| compound | space group | case | method | remark | result |
|---|---|---|---|---|---|
| the gas-phase reaction Al(N(CH3)2)2(CH3O) → AlH(N(CH3)2)(CH3O) + CH3NCH2 | - | - | transition-state theory on ωB97M-V//PBE0-D3(BJ) with Lindemann falloff | this method missed its lab check on main-group rates | log10 k(T, p) in s⁻¹ for T = 300 °C, p = 100 Pa, bath gas N2 -3.3 |
| beta-trisilicon tetranitride | - | Mn on the Si site, net charge -2, electron spin 5/2, roughly Cs local symmetry | HSE06 | - | total manganese spin population 4.47 electrons; total nitrogen spin population 0.39 electrons; total silicon spin population 0.14 electrons |
| monoclinic HfO2 | P21/c | interstitial H next to interstitial H, in its lowest form at each charge | DD-r2SCAN | not checked against measurements | V_rel (q = 0) 3.6 Å³; slope of the defect formation energy versus biaxial strain in the (001) plane (tensile positive) for charge state 0 -64 meV/%; strain coefficient of the formation energy for uniaxial stress along [100], tension positive, charge state q = 0 -8 meV/% |
| TiAlN2 | I4_1/amd | Sn diffusion via vacancies, ordered alloy, substitutional on the N site, paired with a N vacancy | RPBE on r2SCAN geometries | the same calculation in r2SCAN missed its lab check | activation energy for diffusion with a frozen-in vacancy concentration 1.87 eV |
| one Re atom on a free-standing 1H-MoS2 sheet with an O impurity on one S site of the upper surface | - | - | r2SCAN+rVV10 | this method missed its lab check | energy at the most stable site relative to bulk Re 4.49 eV; relative energy of the pass-through transition state (zero: Re atom in its bulk) 7.69 eV; lowest-energy-site energy with respect to an adatom on the pristine monolayer -1.78 eV; energy relative to an adatom on the pristine sheet at the transition state for passing through 1.43 eV |
| RbTe6 | C2/c | crystal structure from r2SCAN, cell edges b, a, c in order of increasing length | PBEsol | without dispersion, so weakly bound layers or chains may lie too far apart | ratio λ/⟨σ⟩ of mean free path to direction-averaged conductivity (constant λ) 40.7 ×10⁻¹⁶ Ω m² |
| gas-phase reaction Mo(Me-amd)3 → Mo(Me-amd)2 + Me-amd | - | Me-amd: N,N'-dimethylacetamidinato | a collision-limit estimate on r2SCAN-D4//PBE0-D3(BJ) | not checked against measurements | upper limit of log10 k∞ (k∞ in s⁻¹) at 200 °C -17.1; upper limit of log10 k∞ (k∞ in s⁻¹) at 300 °C -10.7; upper limit of log10 k∞ (k∞ in s⁻¹) at 400 °C -6.1 |
| isolated Cu⁰–Hg⁰ atom pair | - | lowest state found, E(AB) − E(A) − E(B) | scalar-relativistic Hartree-Fock | not checked against measurements | potential energy of interaction with the atoms 1.4 Å apart 33.91 eV; potential energy of interaction with the atoms 1.5 Å apart 22.13 eV; potential energy of interaction with the atoms 1.6 Å apart 14.48 eV; potential energy of interaction with the atoms 1.8 Å apart 6.256 eV; potential energy of interaction with the atoms 2 Å apart 2.745 eV; potential energy of interaction with the atoms 2.2 Å apart 1.259 eV |
| clean RuAl(110) surface | - | N atom (in C6H18N3Sn; bonded to 2 C and Sn; one of 2 alike) of reacted Sn(NMe2)4 (split into C6H18N3Sn (on Al and Ru) and C2H6N (on Al and Ru)), θ = 1.00 nm⁻² | r2SCAN on r2SCAN+rVV10 geometries | other products may be lower | Bader effective charge of nitrogen in the ground state -1.29 e; QTAIM charge of N in the presence of the core hole, including the hole's charge -1.20 e; ΔN_Bader of the adsorbate (core-hole state minus ground state, overestimates charge transfer) 0.65 |
| amorphous In-Ga-Zn-O (In:Ga:Zn = 5:1:6) | - | O vacancy (charge +1; the missing O was bonded to 1 In and 3 Zn; nearest metals In at 2.0 Å, Zn at 2.4 Å, Zn at 2.5 Å, Zn at 2.7 Å and Zn at 3.7 Å) | HSE06 on r2SCAN geometries | not checked against measurements; a learned potential made the glass; this form is never the stable one in HSE06 | overall ESR hyperfine broadening from In, Ga and H nuclei (standard deviation σ) 489.1 mT; square root of the second central moment of the full EPR spectrum due to In, Ga and H hyperfine interactions without the nucleus contributing most 12.0 mT; PR_spin (fraction of cell, ≈160 atoms) 0.026 |
| Si(100)-(2×1) with H-Si-Si-H surface dimers (one H per dimer atom) | - | (cyclopentadienyl)tris(dimethylamido)hafnium adsorbed, surface cell area 1.18 nm², p = 10 Pa | transition-state theory on rev-vdW-DF2//r2SCAN+rVV10 | not checked against measurements | lg θeq for molecular adsorption at 250 °C, with no reactions considered -9.8 |
| aqueous cleavage of the Si-Si bond of SiH-Si at a corner of a ten-atom cage cut from silicon and capped with H, as on a (111) face (a cluster model of silicon) by F⁻ | - | with 3 extra explicit water molecules and 1 M etchant, via an associative route other than the lowest route identified | PBE0-D3(BJ)/SMD//B3LYP-D4 | this method missed its lab check; rough, as a constrained structure stands in for a saddle | Δ‡G at 25 °C (greatest increase from the reactants or any preceding local minimum) 122.1 kJ mol⁻¹ |
| aqueous-phase oxidation of the silicon–hydrogen bond in Si(OH)2F-H by peroxyacetic acid | - | alternative path (not the lowest found) via multi-step oxidation, 3 extra explicit waters, 1 M etchant | ωB97M-V/C-PCM//B3LYP-D4 | this method missed its lab check; probably too high, as this functional overestimates saddles with a long O-O bond | Δ‡G at 25 °C (greatest increase from the reactants or any preceding local minimum) 107.9 kJ mol⁻¹ |
| self-supporting (101)-cut sheet of tetragonal anatase (I41/amd) TiO2 made up of 4 layers of cations | - | 2 added O per 39 Å² on each face, bound as peroxide, 2×1 supercell | one-shot HSE06 on r2SCAN+rVV10 orbitals and geometries | not checked against measurements; one-shot gaps come out too wide in this compound; the k-mesh can miss a band edge | electron affinity (EA) based on the bulk conduction band edge, averaged over the top and bottom surfaces 4.31 eV |
| gaseous AlMeCl2(NMe3) | - | - | PBE0-D3(BJ) | - | dipole moment μ 6.29 D; highest occupied molecular orbital (HOMO) energy -7.83 eV; calculated E_gap (HOMO-LUMO) 7.30 eV; zero-point vibrational energy (ZPVE) 428.6 kJ mol⁻¹; standard entropy S° at 298 K 448 J/(mol K); harmonic wavenumber of the most intense infrared absorption 510 cm-1 |
| CH3C(O)NCH2* + O* → CH3C(O)NCH* + OH* step on the (111) surface of Rh | - | - | RPBE//rev-vdW-DF2 | not checked against measurements | reaction energy with each species adsorbed separately 0.45 eV |